Calculated properties

crystal & symmetry & system & theory & remark & result \\
\hline
Pca2_1 Hf0.5Zr0.5O2 (100) slab in vacuum (6 cation layers) & - & polar axis c, Hf and Zr in alternate planes, with 2 HCl taken up on each face per 26 Å² cell & one-shot HSE06 on r2SCAN+rVV10 orbitals and geometries & not checked against measurements; sensitive to the arrangement of H; the k-mesh can miss a band edge & electron affinity of the P+ face measured from the bulk EC 3.73 eV; EA (bulk band edge, negative polar face) 3.97 eV \\
oxygen vacancy containing a single hydrogen atom, low-density amorphous InGaZnO4, 5.53 g/cc & - & mean over sites & r²SCAN & a learned potential made the glass; not checked against measurements; leaves out levels buried in the valence band, so may be too shallow; some of its traps are shallow in r2SCAN, and may ionise in a larger cell & filled KS defect level referenced to the conduction-band minimum, charge -1 -0.43 eV \\
Br2 adsorbed on the clean, buckled-dimer Ge(100)-p(2×2) surface & - & coverage 0.78 per nm², intact & rev-vdW-DF2//r2SCAN+rVV10 & the same calculation in r2SCAN+rVV10 missed its lab check; the gap nearly closes, so it's sensitive to the cell and method; at best metastable, as a reacted form is lower in r2SCAN+rVV10 & adsorption energy (negative if bound) -0.93 eV \\
CH3CH2CHC(ads) on IrAl(110) with Al/Ir termination & - & - & rev-vdW-DF2 & this method missed its lab check & formation energy with CH4(g) and H2(g) as reference states 3.24 eV \\
amorphous-phase Ga2O3 & - & O atom (bonded to 3 Ga; 2.85 Å from the defect) at an O vacancy holding one H (charge -1; as H on metal; the missing O was bonded to 3 Ga; nearest metals Ga at 1.8 Å, Ga at 1.9 Å, Ga at 2.4 Å, Ga at 3.3 Å and Ga at 3.6 Å) & r²SCAN & such values missed their lab check; a learned potential made the glass; metals trap two of the electrons, and in HSE06 such forms are almost never as stable as charge +1 & ¹⁷O NMR quadrupolar coupling parameter C_Q 5.02 MHz; asymmetry ηQ of the quadrupole coupling tensor 0.57 \\
aqueous cleavage of the Si-As bond of Si(OH)3-AsH2 (a cluster model of arsenic-doped silicon) by HF2⁻ & - & 3 further explicit waters, etchant at 1 mol/L, associative path & r2SCAN-D4/SMD//B3LYP-D4 & this method missed its lab check; in ωB97M-V/SMD it lies below a neighboring minimum, so is no barrier from that side & Gibbs free energy of TS2 (Si–As bond cleavage) relative to the separated reactants at 25 °C 27.9 kJ/mol; Gibbs free energy of TS3 (H transfer) relative to the separated reactants at 25 °C -7.4 kJ/mol \\
monoclinic (P21/c) HfO2 with Sr on 6.25% of the cation sites and compensating vacancies on 3.12% of the O sites, with the dopants filling adjacent cation planes in turn, normal to the polar phase's b axis & - & stress-free, Hf30Sr2O62 cell & HSE06 & not checked against measurements & theoretical VBM–CBM gap (counting any defect levels) 5.77 eV \\
aqueous ligand exchange reaction [SiO2(OH)2]²⁻ + C2H4O3 → [SiO(C2H2O3)(OH)2]²⁻ + H2O & - & ligand, in any protonation state: glycolate & PBE0-D3(BJ)/SMD//B3LYP-D4 with no outer waters & not checked against measurements, and ωB97M-V/SMD's mean absolute error on binding constants is 8.1 log units & log_10 K (25 °C) 15.6 \\
clean W(110) & - & reaction Ru(EtCp)2 → C14H17Ru* + H* (by C-H scission; Ru(EtCp)2 = bis(ethylcyclopentadienyl)ruthenium) at a full inhibitor layer of acetic acid (bound by AcOH → C2H3O2* + ½ H2; 7.4 per nm²), 1.48 nm² cell, gas at 10 Pa & transition-state theory on rev-vdW-DF2//r2SCAN+rVV10 & not checked against measurements; from a constrained structure, not a true saddle; the final products' energy is unknown; the inhibitors move aside, over an unknown barrier; with estimated vibrations & log10(net TOF / s⁻¹) at 150 °C, without competing reactions -38.6; log10(net TOF / s⁻¹) at 250 °C, without competing reactions -31.6; log10(net TOF / s⁻¹) at 350 °C, without competing reactions -26.7 \\
MgO & Fm-3m & interstitial Cu & DD-RSH-CAM & a lower state may be missing; a further charge may be stable; this method missed its lab check & maximum stable charge state 2 e; lower end of the stable charge-state range -1 e \\
antipolar orthorhombic (Pbca) HfO2 with Ba on 6.25% of the cation sites and compensating vacancies on 3.12% of the O sites & - & stress-free, one quasi-random Hf30Ba2O62 cell & r²SCAN & not checked against measurements & minimum pseudocubic lattice parameter 5.007 Å; intermediate pseudocubic lattice constant 5.127 Å; largest of the three pseudocubic cell lengths 5.278 Å \\
N_O defect in a-In-Ga-O (In/Ga = 2/1) & - & mean over 3 sites with 1 In + 2 Ga around the defect's anion, Fermi level at the conduction band minimum, against ½N2 and ½O2 & HSE06 & a learned potential made the glass; not checked against measurements, and a related check on crystals missed; a single hole may be bound too weakly & formation energy at charge 0 4.70 eV \\
BN & F-43m & interstitial H, in the lowest form on its migration path & r²SCAN & not checked against measurements & lowest principal value of the force dipole tensor at defect charge q = +1, Fermi level at the top of the valence band (positive when it dilates the crystal) 3.5 eV; middle eigenvalue of the elastic dipole tensor, charge state +1, EF at the valence band maximum (positive for lattice expansion) 5.4 eV; maximum eigenvalue of the elastic dipole tensor Pij for q = +1 and EF = E_VBM (positive = expansive) 22.1 eV \\
Pca2₁ Hf0.5Zr0.5O2 with 9.38% Zn on cation sites, compensated by vacancies on 4.69% of O sites & - & stress-free, one quasi-random Zr15Hf14Zn3O61 cell, single domain, axis 1 the long one and 3 along the polarization as counted from fluorite & GGA-PBEsol & not checked against measurements; linear only in small strains & piezoelectric coefficient d33 -2.0 pm/V; piezoelectric coefficient d31 1.6 pm/V; piezoelectric coefficient d32 -3.1 pm/V; piezoelectric coefficient d15 3.8 pm/V; piezoelectric coefficient d24 13.0 pm/V; effective thin-film piezoelectric constant d33,f, clamped in plane, along c -2.63 pm/V \\
beta-Si3N4 & - & As substitutional on N, 6h N site, neutral, As relaxed off the site, averaged over directions & r2SCAN + T-matrix and Boltzmann transport & this method missed its lab check; may not be converged in the phonon mesh; this method makes the pure crystal's conductivity far too high & κph (T = 300 K, n_def = 1 × 10¹⁷ cm⁻³) 204 W/m-K; κph (T = 300 K, n_def = 1 × 10¹⁸ cm⁻³) 197 W/m-K; lattice thermal conductivity at room temperature for a defect concentration of 1 × 10¹⁹ cm⁻³ 156 W/m-K; lattice thermal conductivity at room temperature for a defect concentration of 1 × 10²⁰ cm⁻³ 73.6 W/m-K \\
aqueous conversion of [Ga(C2H3O2)(OH)(H2O)4]⁺ (octahedral, singlet, ligand bound by 1 carboxyl O) to [Ga(C2H3O2)(OH)(H2O)3]⁺ (octahedral, singlet, ligand bound by 2 carboxyl O) & - & balanced by liquid water; ligand, in any protonation state: acetate & r2SCAN-D4/SMD//B3LYP-D4 with no outer waters & not checked against measurements & ΔG° at 25 °C 4.5 kJ/mol \\